Calculated properties

Task: estimate the rev-vdW-DF2 result for Ru(0001) with adsorbed cyclo-CCCH2CH2CH(O)CH (remark: this method missed its lab check).
Answer: formation energy (against H2O(g), CH4(g) and H2(g)) 5.37 eV

Q: What does RPBE//rev-vdW-DF2 give for Mo(111) with adsorbed MoO2(CH3)Br (remark: the same calculation in rev-vdW-DF2 missed its lab check)?
A: The formation energy (against Mo(s), HBr(g), CH4(g), H2O(g) and H2(g)) is -3.23 eV.

Task: estimate the DD-PBE0 result for one N atom replacing one O atom in a-InGaZnO4 at a reduced density of 5.24 g/cm³ (O site, originally CN = 3 with r(O–Ga) = 1.84, 1.84 Å and r(O–Zn) = 2.04 Å, EC − EF = 0, w.r.t. ½N2 and ½O2) (remark: a learned potential made the glass; not checked against measurements, and a related check on crystals missed; one site in one model).
Answer: formation energy (charge +1) 6.15 eV and formation energy (charge -1) 3.46 eV

Q: What does r2SCAN+rVV10//rev-vdW-DF2 give for Rh(CH2CHCH2)2(CH2CHCH) on MnP-type RhSi(011), Si-terminated, in the b < a < c axis setting (remark: the same calculation in rev-vdW-DF2 missed its lab check)?
A: The formation energy (against Rh(s), CH4(g) and H2(g)) is 8.75 eV.

Q: What does r2SCAN+rVV10//rev-vdW-DF2 give for SiH2CH3 adsorbed on the (110) facet of tetragonal-phase MoSi2 terminated by molybdenum and silicon (remark: the same calculation in rev-vdW-DF2 missed its lab check)?
A: The formation energy (against CH4(g), SiH4(g) and H2(g)) is -0.84 eV.

Task: estimate the RPBE//rev-vdW-DF2 result for CH3CCHCCH3 adsorbed on the Al/Ir termination of IrAl(110) (remark: the same calculation in rev-vdW-DF2 missed its lab check).
Answer: formation energy (against CH4(g) and H2(g)) 5.37 eV

Q: What does optB88-vdW//rev-vdW-DF2 give for atomic hydrogen bound to Rh(111) in the presence of 2.5 preadsorbed Cp ligands per nm² (supercell area of 1.57 nm²) (remark: the same calculation in rev-vdW-DF2 missed its lab check on clean surfaces)?
A: The formation energy (against H2(g)) is -0.39 eV.

Task: estimate the r2SCAN+rVV10//rev-vdW-DF2 result for adsorbed O atom on O-precovered Ir(211), precoverage 3.7 × 10¹⁴ cm⁻² (supercell area of 1.09 nm²) (remark: the same calculation in rev-vdW-DF2 missed its lab check on clean surfaces).
Answer: formation energy (against H2O(g) and H2(g)) 0.86 eV and change in adsorption energy from the clean surface (positive if weaker) 1.09 eV

Q: What does HSE06 give for interstitial O in amorphous Ga-Zn oxide (Ga:Zn = 1:5) (at a site where it rests at charge 0 as a peroxide ion, with O bonded to Zn at 1.97 Å, Zn at 2.26 Å, Zn at 2.31 Å, Zn at 2.35 Å, and O bonded to Zn at 2.01 Å, Zn at 2.16 Å, Fermi level at the conduction band minimum, against ½O2) (remark: a learned potential made the glass; not checked against measurements, and a related check on crystals missed; one site in one model)?
A: The formation energy (charge 0) is 0.62 eV and the formation energy (charge -2) is -1.43 eV.

Task: estimate the DD-PBE0 result for substitutional N at the O site in a-InGaZnO with In:Ga:Zn = 1:1:2 (O site, originally CN = 3 with r(O–Ga) = 1.84, 1.88 Å and r(O–Zn) = 1.97 Å, EC − EF = 0, w.r.t. ½N2 and ½O2) (remark: a learned potential made the glass; not checked against measurements, and a related check on crystals missed; one site in one model; includes a lasting rearrangement of the glass).
Answer: formation energy (charge +1) 5.17 eV